First-principles data

At the transition-state theory on rev-vdW-DF2//r²SCAN+rVV10 level, the reaction [C5H9O2]* + MoCl5 → Cl* + [C5H9O2]MoCl4 at a full inhibitor layer of pivalic acid (bound by tBuCOOH + OH* → C5H9O2* + H2O; 2.8 per nm²) on a-SiO₂ (4.1 OH/nm²) (1.45 nm² cell, gas at 10 Pa) (remark: not checked against measurements; an unconfirmed saddle; one patch of a glass that a learned potential made; the slab has a lower form; with estimated vibrations) shows a log10 of the net rate per site in s⁻¹ at 250 °C, ignoring competing reactions of -3.0, a log10 of the net rate per site in s⁻¹ at 400 °C, ignoring competing reactions of -2.5 and a log10 of the net rate per site in s⁻¹ at 550 °C, ignoring competing reactions of -2.1.